Computed values

the gas-phase dissociation TiCl2Br⁺ → TiClBr + Cl⁺; ωB97M-V//ωB97X-D3(BJ) (remark: not checked against measurements; unsure, as CCSD(T) disagrees); dissociation energy at 0 K: 8.24 eV
an isolated pair of neutral O and Cl atoms, lowest electronic state found, the interaction energy over the bare nuclei's repulsion; scalar-relativistic r2SCAN (remark: not checked against measurements); screening function φ(0.8 Å): 0.0279; screening function φ(0.9 Å): 0.0163; screening function φ(1 Å): 0.00885; screening function φ(1.1 Å): 0.00408; screening function φ(1.2 Å): 0.00110; screening function φ(1.3 Å): -0.000701
vacuum-separated Hf0.5Zr0.5O2 (001) slab containing 6 cation planes and constructed from the tetragonal structure (space group P42/nmc), Miller indices referred to a 3.6 × 3.6 × 5.2 Å cell, alternating Hf and Zr planes, 2 O replaced by NH per 26 Å² cell on each surface; one-shot HSE06 on r2SCAN+rVV10 orbitals and geometries (remark: not checked against measurements; it may have no barrier to the lower form; sensitive to the arrangement of H; only metastable; the k-mesh can miss a band edge); energy from the valence band maximum to the vacuum level (average of both surfaces): 5.05 eV; depth of the conduction band minimum below the vacuum level, averaged over both faces: 1.33 eV; calculated electronic band gap (counting any surface states): 3.7 eV
NiAl [Pm-3m], free-standing 0.61 nm thick (110) film, 3 atomic layers, with 8.6 H atoms/nm² adsorbed in an ordered layer on the top face; PBEsol on rescaled r2SCAN geometries (remark: not checked against measurements); surface binding energy per adsorbed H atom with respect to ½ H2 (negative if favourable, not ZPE-corrected): -0.47 eV
reaction MoH(Cp)* → Mo(Cp)* + H* on Mo(110); RPBE//rev-vdW-DF2; intrinsic activation energy of the surface step, from the adsorbed reactant: 0.35 eV
transition state of the gas-phase oxidative addition CoCp(CO) + H2O → CoHCp(OH)(CO), on the triplet surface; ωB97X-D3(BJ); absolute frequency of the imaginary mode: 850 cm-1; Hirshfeld fragment charge (first reactant): 0.17 e; spin density summed over the first reactant's atoms: 1.99
the bcc Mo(110) / one sheet of graphene / CsCl-type NiAl(110) junction, listed from the bottom up, matched at 19:26:12 surface cells, strained by up to 2.5%, each crystal's close-packed rows turned from the last one's by 5° then 8°, taking the sheet's zigzag rows; LAK + Landauer transport (remark: the same calculation in r2SCAN missed its lab check on sharp joins of pure metals; an idealized interface); RA: 13.4 fΩ m²; mean probability of electron backscattering into the lower Mo for incidence from that side: 93.6 %; mean backscattering probability for electrons from the upper NiAl: 93.2 %; Landauer conductance divided by cross-sectional area: 0.06986 ×10¹⁵ S/m²
otherwise H-terminated Si(001)-2×1, band of the antisymmetric Si-H stretch of SiH2 bonded to Ge and Si (one mode per cell) at the reacting site after the step Si2H6(g) → Si2H5* + H* (at the two atoms of one dimer (bare Si and bare Ge)), lateral cell size 2.4 nm²; rev-vdW-DF2 (remark: the product may have lower forms); harm. freq.: 2124 cm-1
amorphous In-Ga-Zn oxide (In:Ga:Zn = 1:1:2), O atom (bonded to 1 In and 2 Zn; 3.61 Å from the defect) at interstitial H (charge +1; as a hydroxyl; nearest metals In at 2.5 Å, In at 2.6 Å, Zn at 2.7 Å, In at 2.8 Å and Zn at 2.8 Å); LAK on r2SCAN geometries (remark: such values missed their lab check; a learned potential made the glass); C_Q (e²qQ/h) of ¹⁷O: -2.17 MHz
gas-phase reaction AlCpCl2 → AlCl2 + Cp; a collision-limit estimate on r2SCAN-D4//PBE0-D3(BJ) (remark: not checked against measurements); log10(k∞,max/s⁻¹) at 200 °C: -15.6; log10(k∞,max/s⁻¹) at 300 °C: -9.5; log10(k∞,max/s⁻¹) at 400 °C: -5.3
HexSH adsorbed on amorphous HfO2 with 6.7 OH per nm², adsorbed without dissociation, 0.84/nm²; r2SCAN+rVV10 (remark: one small patch, and a learned potential made the glass); adsorbate net charge from Bader analysis: 0.02 e; vacuum energy level shift on adsorption: -0.09 eV
low-density a-InGaZnO4 (ρ = 5.53 g/cm³), O atom (of a hydroxyl; neighbours In at 2.20 Å (which has 4 O), In at 2.38 Å (6 O), In at 2.50 Å (5 O); H at 0.982 Å; 0.98 Å from the defect) at interstitial H (charge -1; as a hydroxyl; nearest metals Ga at 2.4 Å, In at 2.6 Å, In at 2.8 Å, Ga at 2.8 Å and In at 2.8 Å); LAK on r2SCAN geometries (remark: such values missed their lab check; a learned potential made the glass; the structure isn't a minimum in HSE06; metals trap two of the electrons, and in HSE06 such forms are almost never as stable as charge +1; includes a lasting rearrangement of the glass); C_Q (e²qQ/h) of ¹⁷O: -5.25 MHz; asymmetry parameter η of the electric field gradient tensor: 0.59
TiN(100) (clean surface), reaction Ru(EtCp)(dmpd) → Ru(EtCp)* + dmpd* (Ru(EtCp)(dmpd) = (2,4-dimethylpentadienyl)(ethylcyclopentadienyl)ruthenium) at a full inhibitor layer of ethanol (bound by EtOH → C2H5O* + ½ H2; 6.7 per nm²), lateral cell area: 1.78 nm²; optB88-vdW//r2SCAN+rVV10 (remark: not checked against measurements; a surface atom is drawn up, over an unknown barrier; from a constrained structure, not a true saddle); E_TS − E(separated reactants): 6.56 eV; activation energy from the adsorbed state: 7.30 eV; change in transition-state energy on inhibition, inhibited minus uninhibited, most favourable site on each surface: 6.58 eV
clean Si(001)-2×1, with one Sb atom in the nearest like top site that isn't bonded to the site, reaction Si2H6(g) → Si2H5* + H* (dissociative adsorption) at the two atoms of one dimer (bare Si and bare Si), 2.36 nm² cell; transition-state theory on HSE06-D3(BJ)//r2SCAN+rVV10 (remark: r2SCAN+rVV10 missed its lab check on barriers); log10 of the reaction rate per free site in s⁻¹ from the gas at 1 Torr and 600 °C: 4.3; log10 of the reaction rate per free site in s⁻¹ from the gas at 1 Torr and 800 °C: 3.8; log10 of the reaction rate per free site in s⁻¹ from the gas at 1 Torr and 1000 °C: 3.4; lg(k/s⁻¹), adsorbed state → TS, at 400 °C: 10.4; lg(k/s⁻¹), adsorbed state → TS, at 600 °C: 10.6; lg(k/s⁻¹), adsorbed state → TS, at 800 °C: 10.8
polar Pca2_1 Hf0.5Zr0.5O2(001) slab between the (110) faces of two tungsten electrodes shorted together, film: ordered alloy of 8 cation planes, biaxial strain: +2%, electrodes: bcc W strained to the film, interfaces: abrupt, single domain, P reference: cubic fluorite; PBEsol on r2SCAN+rVV10 geometries (remark: the same calculation in HSE06 missed its lab check); electron SBH at the interface on the tail side of the polarization vector: 1.28 eV; electron SBH at the interface on the head side of the polarization vector: 1.60 eV; depth of the valence-band maximum below the electrode Fermi level (P away from the interface): 2.71 eV; p-type SBH (polarization into the interface): 2.39 eV
SiBr2Cl on the Si-terminated (110) surface of Mo3Si; RPBE//rev-vdW-DF2 (remark: the same calculation in rev-vdW-DF2 missed its lab check); formation energy ΔE_f with respect to gaseous HCl, SiH4, HBr and H2: -2.68 eV
amorphous In-Ga-Zn oxide (In:Ga:Zn = 1:3:2), In atom (neighbours O at 2.09, 2.17, 2.21 and 2.30 Å; H at 1.80 Å; nearest metal Zn at 3.01 Å; 1.8 Å from the defect) at interstitial H (charge -1; as H on metal; nearest metals In at 1.8 Å, Zn at 2.2 Å, Zn at 2.9 Å, Zn at 2.9 Å and Ga at 3.1 Å); LAK on r2SCAN geometries (remark: such values missed their lab check, which had only other elements; a learned potential made the glass; usually not the lowest form at this charge; includes a lasting rearrangement of the glass); nuclear quadrupole interaction constant C_Q(¹¹⁵In): -317 MHz; asymmetry parameter η of the electric field gradient tensor: 0.86
Si2Cl6 adsorption on clean P4_2/mnm SnO2(110), adsorbed without dissociation, 0.78/nm²; r2SCAN+rVV10 (remark: at best metastable, as a reacted form is lower in r2SCAN+rVV10; some Bader basins are ill defined); adsorbate net charge from Bader analysis: 0.12 e
gas-phase reaction HfCl(NMe2)3 → Hf(NMe2)3 + Cl; ωB97M(2)//PBE0-D3(BJ) (remark: not checked against measurements); ΔH_diss(298 K) of the bond: 548.3 kJ mol⁻¹
a-In–Ga–Zn–O with cation ratio In:Ga:Zn = 2:1:1, In atom (bonded to 7 O; to 6 O without the defect; 3.81 Å from the defect) at an O vacancy holding one H (charge +1; as H on metal; the missing O was bonded to 3 In and 1 Zn; nearest metals Zn at 1.9 Å, In at 2.2 Å, In at 2.4 Å, In at 2.6 Å and In at 3.5 Å); DFT-r2SCAN (remark: not checked against measurements; a learned potential made the glass; without the cell's charged background, about 0.2 eV higher per unit of positive charge; with the core hole its sign may differ); In 1s binding energy shift in the initial-state approximation, relative to the In mean in the pristine film: 0.34 eV; initial-state In 1s core-level binding energy shift relative to the same atom in the defect-free structure: 0.13 eV
SiH3CH3 adspecies on the Si termination of C54 TiSi2(111); r2SCAN+rVV10//rev-vdW-DF2 (remark: the same calculation in rev-vdW-DF2 missed its lab check on binding energies); G_ads (harmonic), 10 Pa, 200 °C: 0.68 eV; G_ads (harmonic), 10 Pa, 300 °C: 0.90 eV; G_ads (harmonic), 10 Pa, 400 °C: 1.13 eV
dissociation of InHCl2⁻ into InHCl and Cl⁻ in the gas phase; ωB97M-V//ωB97X-D3(BJ) (remark: not checked against measurements); dissociation energy at 0 K: 2.07 eV
a-SiO2 with a surface OH coverage of 4.1 per nm², (ethylcyclopentadienyl)(pyrrolyl)ruthenium adsorbed on a full inhibitor layer of bis(dimethylamino)dimethylsilane (bound by SiMe2(NMe2)2 + H* → SiC4H12N* + C2H7N; 2.1 per nm²), lateral cell area: 1.45 nm²; transition-state theory on optB88-vdW//r2SCAN+rVV10 (remark: not checked against measurements; one patch of a glass that a learned potential made; the slab has a lower form; with estimated vibrations); Arrhenius parameter E_a of molecular desorption at 250 °C: 0.85 eV; log10 k_des (k_des in s⁻¹) for desorption of the intact molecule at 150 °C: 7.8; log10 k_des (k_des in s⁻¹) for desorption of the intact molecule at 250 °C: 9.8; log10 k_des (k_des in s⁻¹) for desorption of the intact molecule at 350 °C: 11.1
reaction CoCp(CO)2* → Co(cyclo[CCHCHCHCH])(CO)2* + H* on Co/Si-terminated CoSi(100); harmonic transition-state theory on optB88-vdW//rev-vdW-DF2 (remark: the same calculation in rev-vdW-DF2 missed its lab check on barriers); decadic logarithm of the forward rate coefficient in s⁻¹ at 200 °C: 11.4; decadic logarithm of the forward rate coefficient in s⁻¹ at 300 °C: 11.6; decadic logarithm of the forward rate coefficient in s⁻¹ at 400 °C: 11.8; lg(k_rev/s⁻¹) at 300 °C, site-normalised, unit coverages: 9.7; reactive sticking coefficient at 300 °C (log10): 0.0
an isolated pair of neutral Te and I atoms, lowest electronic state found, head-on collision, by centre-of-mass energy; scalar-relativistic LDA (remark: not checked against measurements); classical turning point at 1 eV: 2.078 Å; classical turning point at 3 eV: 1.999 Å; classical turning point at 10 eV: 1.830 Å; classical turning point at 30 eV: 1.597 Å; classical turning point at 100 eV: 1.288 Å; classical turning point at 300 eV: 1.015 Å
an extra In atom in borosilicate glass with four B to 15 Si, charge +3, Fermi level at mid-gap, mean over cells' lowest sites; DD-PBE0 on r2SCAN geometries (remark: not checked against measurements; the glass is a bond-switching model); solution energy relative to an isolated In atom: 3.29 eV
surface reaction SiClN(C(CH3)(NCH3))(CH3)(ads) → Me-amd(ads) + SiCl(ads) on RuSi(110) (CsCl structure type, Ru/Si termination), Me-amd: N,N'-dimethylacetamidinate; harmonic transition-state theory on rev-vdW-DF2 (remark: this method missed its lab check on barriers); decadic logarithm of the forward rate coefficient in s⁻¹ at 200 °C: 7.8; decadic logarithm of the forward rate coefficient in s⁻¹ at 300 °C: 8.6; decadic logarithm of the forward rate coefficient in s⁻¹ at 400 °C: 9.2; lg(k_rev/s⁻¹) at 300 °C, site-normalised, unit coverages: 10.5
Al(CH3CH(CH2)CH3)(acac) adsorbed on Al-terminated RuAl(100), acac: acetylacetonate; rev-vdW-DF2; Al–O bond length in the adsorbate: 1.87 Å; r_max(C–O), adsorbate-internal bonds: 1.49 Å
the reaction SiClF3* → SiClF2* + F* on Si-terminated TaSi2(10-12); r2SCAN+rVV10//rev-vdW-DF2 (remark: not checked against measurements); reaction energy relative to isolated adsorbed species, without coadsorbate interactions: -0.23 eV
gas-phase ion-pair formation e⁻ + In(hmds) → In⁺ + hmds⁻ + e⁻, hmds: bis(trimethylsilyl)amido; B2GP-PLYP-D3(BJ)//ωB97X-D3(BJ) (remark: not checked against measurements); E_th (thermochemical, 0 K): 6.84 eV
O vacancy in an a-HfO2 stack contacted on both sides by Ti3AlC(001) electrodes, site in the amorphous HfO2 film with 3 Hf bonds, 6.1 Å from the electrode's outermost plane at interface 1, 7.2×10¹³ cm⁻²; DFT-r2SCAN (remark: one site in one model; not checked against measurements); ΔE_f at the gate-electrode Fermi level, O2 molecules as reference: 6.54 eV; ΔE_scav for O from this site to an interstitial position in the bulk-like part of the electrode (< 0 favourable): 2.18 eV; E_scav(O), this site → pre-existing V_C in the electrode (negative = exothermic): 0.68 eV; energy cost of taking O from this site to the nearer interface (negative = energy gain): 1.62 eV
a-In–Ga–Zn–O with cation ratio In:Ga:Zn = 1:4:1, O atom (bonded to 1 In and 3 Ga; 3.05 Å from the defect) at an O vacancy (charge 0; the missing O was bonded to 1 In and 2 Ga; nearest metals Ga at 1.3 Å, Ga at 1.7 Å, In at 2.5 Å, Ga at 3.1 Å and Ga at 3.4 Å); LAK on r2SCAN geometries (remark: such values missed their lab check; a learned potential made the glass); C_Q (e²qQ/h) of ¹⁷O: 1.69 MHz